Simulation summary

Calculations on Hf4NiGaN2 (space group P-6m2) with PET-OMat-S (machine-learned potential) yield a lowest q = 0 optical phonon frequency ν_opt (minus sign if imaginary) of 51.28 cm-1.
With rVV10, we obtain for monoclinic benzene (C6H6) (space group P21/c) (at 4 GPa) (remark: doubtful) an orientationally averaged effective hole mass (harmonic average) of 1.840 m_e.
With DFT (PBEsol), we obtain for tetragonal Cu7Fe (space group I4/mmm) (lattice fixed to that of FePd7) an electronic DOS in a window of about ±0.2 eV centered on the Fermi energy of 0.697 states/eV per atom, a spin polarization around the Fermi energy of -55.67 % and a max. atomic spin moment ms of 3.087 μB.
In experiments on unstrained Cu2GeMnS4 (Pmn21), the band gap is 1.9 eV. Calculations on tetragonal Cu2GeMnS4 (space group I-42m) (+2% equibiaxial strain in (001)) with sX-LDA yield a computed bandgap of 1.72 eV.
Calculations on rhombohedral COSe (space group R3m) (+3% equibiaxial strain in (10-10)) with HSE06+D3 yield a c-axis length of 6.218 angstrom, a mass per unit volume of 2.207 g/cm3, a nearest-neighbor distance averaged over all atoms of 1.340 angstrom, a min. C–1NN distance of 1.158 angstrom, a distance from C to its farthest first-shell neighbor of 1.158 angstrom and a relative change in the (10-10) interplanar spacing of -1.484 %.
With DFT (PBEsol), we obtain for orthorhombic Mg2Se4SnZn (space group Pmm2) a mass per unit volume of 5.297 g/cm3, a nearest-neighbor distance averaged over all atoms of 2.715 angstrom, a lattice parameter along the a axis of 3.912 angstrom, a length of lattice vector b of 5.579 angstrom, a c-axis length of 7.880 angstrom and an average of the 6 shortest interatomic distances from the Zn site of 2.758 angstrom.
Calculations on tetragonal Ag3In2Sn2 (space group I4mm) ((001)-plane biaxial strain: +2%, cell clamped out of plane) with DFT (PBEsol) yield a nearest-neighbor distance averaged over all atoms of 3.002 angstrom, a min. Ag–1NN distance of 2.838 angstrom and a distance from Ag to its farthest first-shell neighbor of 3.638 angstrom.
Calculations on triclinic C18H16Cl2N4Pd (space group P-1) (under an applied pressure of 1 GPa) with r2SCAN+D3(BJ) (remark: doubtful) yield an electron effective mass m* of 7.86 m_e.
Calculations on SnSTe (space group F-43m) with PET-OMAD-S (machine-learned potential) yield a volume of 27.5 A^3/atom.
Calculations on orthorhombic O4Pb3 (space group Pbam) ((001)-plane biaxial strain: +1%, cell clamped out of plane) with optB88-vdW yield an orientationally averaged effective hole mass (harmonic average) of 0.837 m_e.
Calculations on tetragonal Ge3Hf2O9Sn (space group P4/mmm) (under an applied pressure of 1.5 GPa) with CHGNet 0.3.0 (machine-learned potential) yield a volume of 13.5 A^3/atom.
Calculations on monoclinic HfN4TiZr2 (space group C2) with r2SCAN+SOC (remark: doubtful: it includes the strain energy of another functional's geometry) yield an energy difference ΔE with respect to the Pmmm ordered configuration of -6.980 meV atom⁻¹.